First-principles data

Within SevenNet-l3i5 (machine-learned potential), AuLi (P6$_3$/mmc, #194) (remark: without LO-TO splitting) is found to have a highest zone-center phonon frequency of 341 cm⁻¹. Within r2SCAN, hcp La ((10$\bar{1}$0) in-plane biaxial strain of -1.5%) is found to have a lattice constant c of 5.918 Å, a density of 6.203 g/cm³, a mean distance to the nearest neighbour of 3.685 Å, a shortest distance from La to its first shell of neighbours of 3.685 Å, a longest distance from La to its first shell of neighbours of 3.835 Å and a strain normal to the (10-10) plane of 1.085 %. As measured, unstrained La (hexagonal, P63/mmc) has a density of 6.166 g/cm³. Within revTPSS, half-Heusler MgPtSb (F$\bar{4}$3m, #216) is found to have a calculated band gap of 0.00 eV. wurtzite ZnO (P6$_3$mc, #186) (under uniaxial strain of +2.25% in the [0001] direction) was studied in MACE-MPA-0 (machine-learned potential), where its energy relative to the unstrained cell equals 2.863 meV/atom and its uniaxial stress, positive in tension equals 3.356 GPa.